We ran r²SCAN+rVV10 on LiZnAsO4 (I-4) and found that its volume is 12.6 Å³ per atom.

We ran r²SCAN on tetragonal gadolinium dicarbide and found that its volume is 14.5 Å³ per atom.

When MgHf$_3$N$_4$ (No. 12) is calculated with r²SCAN, the volume is 11.3 Å³ per atom.

We ran r²SCAN+U on Zn$_4$Cr$_3$P$_8$O$_{28}$Se (No. 1) and found that its volume is 11.6 Å³ per atom.